{"formula": "NbPd", "sg": "P4/mmm", "case": "(101) surface, 13.8 Å film", "xc": "SCAN+rVV10", "calculated band-gap energy [eV]": 0.00}